Calculated properties

[SevenNet-0 (machine-learned potential)] tetragonal SrCaZr2O6 (P4/mmm) (remark: without LO-TO splitting): highest Γ-point phonon frequency = 832 1/cm
[MACE-MPA-0 (machine-learned potential)] tetragonal FePt6Au (P4/mmm) (remark: without LO-TO splitting): highest Γ-point phonon frequency = 196 1/cm
[MACE-MPA-0 (machine-learned potential)] orthorhombic Ca2ScBiSn2O9 (Cmmm) (remark: without LO-TO splitting): highest Γ-point phonon frequency = 793 1/cm
[HSE06] tetragonal CaAuZn3 (I4mm) (remark: without LO-TO splitting): highest Γ-point phonon frequency = 187 1/cm